Calculated properties

Within HSE06 on r²SCAN geometries, InGaZnO4 (R3m) containing 1.4×10²¹ cm⁻³ of Te_Ga defects (11.1% of Ga sites) (Ga and Zn ordered into separate layers, periodic C1h impurity centers in the neutral charge state, lattice vectors from r2SCAN before doping, SOC off) (remark: not checked against measurements; another form is close in energy, and other methods may prefer it) is found to have a band velocity relative to the undoped band's (corrected for the array's band folding, conduction band, at the level that one electron per dopant would reach) of 0.94, a spectral weight kept by the unfolded band (conduction band, at the level that one electron per dopant would reach) of 77 %, a share of the band on Te (conduction band, at the level that one electron per dopant would reach) of 5.6 % and a share of the band on the replaced atom before doping (conduction band, at the level that one electron per dopant would reach) of 1.8 %.
Within r²SCAN molecular dynamics, the recoil ejection of HfCl4 from the surface of amorphous HfO2 slab, bare before 7.5 HCl per nm² were added (recoil of 4.046 eV along the outward normal given to the entire HfCl4 group with the ligands it shares with neighbours, 2 Hf–Cl and 2 Cl–Hf surface bonds, Hf 2.09 Å beneath the top atom, cell area 1.19 nm², 0 K, one trajectory) (remark: may be off, as the trajectory didn't conserve energy well; a learned potential made the glass) is found to have a largest displacement in the slab (as the HfCl4 comes clear) of 3.27 Å.
Within r2SCAN, Cr_i in niobium diboride (NbB2) in P6/mmm, no. 191 (remark: not checked against measurements; the ideal crystal is unstable in this method; it pushes an atom of B off its site) is found to have a solution energy (against bulk Cr) of 7.27 eV.
Within r²SCAN+rVV10, the removal of one surface atom as AuF(g) on bare Au(100) following fluorine adsorption, 0.7 × 10¹⁴ cm⁻² F added (1.34 nm² surface cell) (remark: not checked against measurements; an upper bound) is found to have a removal energy (at the easiest site found, with any ligands taken from the surface) of 4.18 eV.
Au interface diffusion at the Ir(111) ∥ α-quartz SiO2(0001) CSL interface (O-terminated) (13:4 coincidence cell, rotation angle 13.9°, SiO2 strained by -0.4% and -0.4%) was studied in r2SCAN (remark: this method missed its lab check; an idealized interface), where its segregation energy from its most stable site in bulk Ir (negative if bound) equals -1.56 eV.
The Cl_C-Ti_Si complex in 4H-silicon carbide (4H polytype, charge -1, spin 1, on the quasi-cubic site of C and the quasi-cubic site of Si, about Cs symmetry, nucleus: Si with 4 C at 1.81 to 1.91 Å, 3.17 Å from the atom with the most spin, mean of 2 alike) was studied in HSE06 (remark: the isotropic part lacks core polarization), where its principal ²⁹Si hyperfine value (smallest in size) equals -6.72 MHz, its principal ²⁹Si hyperfine value (middle in size) equals -7.43 MHz and its principal ²⁹Si hyperfine value (largest in size) equals -8.72 MHz.
the reaction Co(acac)3* → Co(CH3C(O)CHC(CH2)O)(acac)2* + H* on Co/Si-terminated CoSi(100) precovered with 2.6 CH3 per nm² (1.56 nm² cell, acac: acetylacetonate) was studied in harmonic transition-state theory on RPBE//rev-vdW-DF2 (remark: may be too fast, as any rise to the separated fragments isn't counted; the reactant is unbound in this method, so this means little), where its log10 of the forward rate constant in s⁻¹ (200 °C) equals 2.4, its log10 of the forward rate constant in s⁻¹ (300 °C) equals 4.1 and its log10 of the forward rate constant in s⁻¹ (400 °C) equals 5.3.
C on N's site next to Zr on Al's site in wurtzite AlN in P63mc (charge -1, spin 1/2, about Cs symmetry, nucleus: N with 3 Al at 1.84 to 1.88 Å and 1 Zr at 2.09 Å, 2.09 Å from the atom with the most spin, mean of 2 alike) was studied in HSE06 (remark: rough, as it's sensitive to the k-mesh), where its principal ¹⁴N hyperfine value (smallest in size) equals 0.14 MHz, its principal ¹⁴N hyperfine value (middle in size) equals 0.40 MHz, its principal ¹⁴N hyperfine value (largest in size) equals 4.18 MHz and its core-polarization part of the isotropic ¹⁴N hyperfine coupling equals -0.60 MHz.
the splitting of surface-bound SiH2Cl2 into adsorbed SiHCl2 and one hydrogen adatom on the silicon-terminated (10-12) face of TaSi2 precovered with 6.5 iodine atoms per square nanometer (surface cell area 1.53 nm²) was studied in harmonic transition-state theory on optB88-vdW//rev-vdW-DF2 (remark: the same calculation in rev-vdW-DF2 missed its lab check on clean surfaces' barriers; the surface itself rearranges; an adsorbed state may be short-lived; it may split as it lands; the barrier may be too high, as the path starts above the reactants' lowest state; the layer rearranges into a higher form than its reference, and a lower one may exist; the search may have missed a lower arrangement of the layer), where its log10 of the forward rate constant in s⁻¹ (200 °C) equals -17.5, its log10 of the forward rate constant in s⁻¹ (300 °C) equals -12.4 and its log10 of the forward rate constant in s⁻¹ (400 °C) equals -8.8.
Within HISS, C on Si's site next to C on Si's site in beta-Si3N4 in P63/m (net spin 0 μB at charge 0 and 1 μB at charge -1, in a metastable form at charge -1) (remark: one charge is never the lowest (negative U); the pair isn't bound at some charges; such values missed their lab check) is found to have an emission width at 0 K (electron capture at charge 0) of 0.61 eV and an emission width at 0 K (hole capture at charge -1) of 0.85 eV.
An ordered monolayer of the thiol C6HF5S (R-SH → RS* + ½ H2, R = pentafluorophenyl) on bare (100) surface of TiN (3.74 molecules/nm², 2 per cell) was studied in rev-vdW-DF2, where its mean number of bonds to the surface equals 2 per molecule, its mean bond length from the molecule's F to the surface's Ti equals 2.34 Å and its mean bond length from the molecule's S to the surface's Ti equals 2.44 Å.
Within HSE06 on r²SCAN geometries, heavily beryllium-doped AlAs (F-43m, 1.4×10²¹ dopant atoms/cm³ on 6.25% of the aluminum sites) (regularly spaced neutral dopants, constrained to the pristine r2SCAN cell, no SO coupling) (remark: not checked against measurements) is found to have a shift of the valence band edge on doping (aligned at the host's cores) of 0.161 eV, a spectral weight kept by the valence band edge of 99 %, a share of the valence band edge on Be of 1.5 %, a shift of the conduction band edge on doping (aligned at the host's cores) of 0.115 eV, a spectral weight kept by the conduction band edge of 100 % and a share of the conduction band edge on Be of 2.3 %.
Within LAK ΔSCF on r²SCAN geometries, an In atom (neighbours O at 2.04, 2.12, 2.12, 2.19 and 2.19 Å; nearest metal Ga at 3.17 Å; 1.83 Å from the defect) at an O vacancy (charge +2; the missing O was bonded to 2 In and 2 Zn; nearest metals In at 1.8 Å, Zn at 2.0 Å, Zn at 2.3 Å, In at 3.0 Å and Ga at 3.3 Å) in amorphous indium gallium zinc oxide with an atomic ratio of In:Ga:Zn = 2:3:1 (remark: not checked against measurements; a learned potential made the glass; without the cell's charged background, about 0.2 eV higher per unit of positive charge) is found to have a core-level In 3d binding-energy shift (relative to its element's mean in the defect-free film) of -0.27 eV.
Within PBEsol on rescaled r²SCAN geometries, P trapped at a vacancy of N in Ta2N in P-31m (the lowest of the inequivalent N sites, P next to 6 Ta) (remark: not checked against measurements; the lowest interstitial has a host atom off its site, which may take a high barrier to reach; in the undisturbed crystal it would dissolve less, bind to vacancies more strongly and perhaps move faster) is found to have a binding energy of interstitial P to the vacancy (positive if they attract, without zero-point energy) of 2.22 eV and a binding energy of interstitial P to the vacancy (positive if they attract, with zero-point energy from r2SCAN) of 2.22 eV.
Within harmonic transition-state theory on optB88-vdW//rev-vdW-DF2, the reaction Al(CH3)2Cl2* → Al(CH3)Cl2* + CH3* on Al/Ru-terminated RuAl(110) (remark: the same calculation in rev-vdW-DF2 missed its lab check on barriers; further bonds break past the saddle) is found to have a log10 of the backward rate constant in s⁻¹ (300 °C, per site at unit coverages) of 7.6.
the reaction HOCl + GeH(GeH3)3 → HCl + GeH(GeH3)2(OGeH3) in aqueous solution (1 mol dm⁻³ in pure water, undissociated forms, no explicit solvent) was studied in LC-ωPBE-D3(BJ)/SMD//B3LYP-D4 (remark: checked against only a few measurements), where its Gibbs energy of reaction at 25 °C equals -252.5 kJ/mol.